Simulation summary

[r²SCAN with HSE06 band edges] hafnium titanium oxide HfTi3O8 in No. 2, Ti-on-Hf antisite: transition level above valence band (+2/0) = 0.72 eV, transition level below conduction band (+2/0) = 3.34 eV
[HSE06+SOC] Hf-Ga compound HfGa2 in No. 141, hole carriers: Seebeck coefficient at 300 K (doping 1e+18 per cm³) = 3 μV/K, Seebeck coefficient at 300 K (doping 1e+19 per cm³) = 3 μV/K, Seebeck coefficient at 300 K (doping 1e+20 per cm³) = 4 μV/K, Seebeck coefficient at 300 K (doping 1e+21 per cm³) = 5 μV/K
[r2SCAN] glassy Fe-Ni-Zr (21 at.% Ni and 10 at.% Zr, balance Fe) (remark: a learned potential made the glass; the density missed its lab check): mean coordination by solid-angle shells = 12.520, mean bond length by solid-angle shells = 2.629 Å
[r2SCAN] Zr-Rh-Au-Al compound Zr3RhAu2Al3 in No. 189, 197Au Mössbauer parameters: quadrupole splitting (Au) = -1.13 mm/s, field gradient Vzz (Au) = -10.6 ×10²¹ V/m², field gradient's asymmetry (Au) = 0.00
[r²SCAN+SOC] barium iron boride BaFeB in No. 129: magnetic anisotropy constant = 0.42 MJ/m³, magnetic anisotropy energy = 0.17 meV per magnetic atom
[r2SCAN] Fe-Rh-Pt compound Fe2Rh7Pt2 in No. 2: field gradient Vzz (Pt) = 1.54 ×10²¹ V/m², field gradient's asymmetry (Pt) = 0.46
[r2SCAN] tantalum sulfide Ta2S3 in No. 11: colour CIELAB (b*) = -2
[r2SCAN] NiIr4ZnGa2 in P4/mmm, 193Ir Mössbauer spectrum: quadrupole splitting (Ir) = 0.29 mm/s, field gradient Vzz (Ir) = 1.89 ×10²¹ V/m², field gradient's asymmetry (Ir) = 0.21